CsScCdCl6 in P312, trigonal was studied in MACE-MPA-0 (machine-learned potential), where its elastic constant C44 equals 4.50 GPa, its Poisson's ratio νH in the Hill approximation equals 0.313, its longitudinal sound speed in the polycrystalline material equals 2.671 km s⁻¹, its polycrystalline transverse sound velocity equals 1.394 km s⁻¹ and its θD from the mean sound velocity equals 141.8 K.